{"compound": "Zr3TiS4Se4", "space_group": "Cm", "method": "optB86b-vdW", "remark": "doubtful: it includes the strain energy of another functional's geometry", "formation energy referenced to the P63mc phases of ZrSSe and TiSSe [meV/atom]": 16.33}